First-principles data

With r²SCAN, we obtain for InGaAl2Sb4 [Amm2] a K0 of 52 GPa.
Calculations on antiperovskite AlCY3 with GGA-PBEsol yield a K0 of 83 GPa.
Calculations on HfRuTi4 [P4/mmm] with PET-MAD-S 1.6 (machine-learned potential) yield a K0 of 103 GPa.
Calculations on LuN2O3Sc3 [Cm] with SevenNet-l3i5 (machine-learned potential) yield a K0 of 127 GPa.
Calculations on D022 Pt3Ta with HSE yield a K0 of 293 GPa.
Calculations on AgPd5Se [P4/mmm] with GGA-PBEsol yield a K0 of 164 GPa.
With PET-OMAD-S (machine-learned potential), we obtain for AlBGaInSb4 [Pm] a K0 of 54 GPa.
With GGA-PBEsol, we obtain for NbTa2C2 [R-3m] a K0 of 280 GPa.
Calculations on Al4NiPt [Cmmm] with EAM (force field) (remark: doubtful: it relaxed to a cell whose proportions differ from the given one's by over 8%) yield a K0 of 135 GPa.
Calculations on CNTi3V [Imm2] with GGA-PBEsol yield a K0 of 189 GPa.
Calculations on CaLa2Zn3 [P4/mmm] with HSE yield a K0 of 40 GPa.
With HSE, we obtain for AlNb2O8Ti [C222] a K0 of 199 GPa.
With GGA-PBEsol, we obtain for osmium diantimonide [Pnnm] a K0 of 144 GPa.
Calculations on Hf2MoN3 [Immm] with GGA-PBEsol yield a K0 of 300 GPa.
With rVV10, we obtain for Mo2S2Se4Ta [P3m1] a K0 of 46 GPa.
Calculations on Ag2S5Sr2Th [C2/m] with GGA-PBEsol yield a K0 of 53 GPa.
With PET-OMAD-S (machine-learned potential), we obtain for AlPSSe3 [P1] a K0 of 24 GPa.
Calculations on SrAu4Ag [F-43m] with PET-MAD-S 1.6 (machine-learned potential) yield a K0 of 95 GPa.
With r2SCAN+D3(BJ), we obtain for K3O4Sr2Tl [Cm] a K0 of 29 GPa.
Calculations on BrCl3Hf2Se4 [P1] with rVV10 yield a K0 of 28 GPa.
Calculations on AsBr6Li2Tl [R-3] with GGA-PBEsol yield a K0 of 16 GPa.
Calculations on Ca2KO5Ta [Immm] with MACE-MPA-0 (machine-learned potential) yield a K0 of 109 GPa.
Calculations on NbPdPtRu [Pmmm] with PET-MAD-S 1.6 (machine-learned potential) yield a K0 of 215 GPa.
Calculations on C3Si2 [C2/m] with GGA-PBEsol yield a K0 of 211 GPa.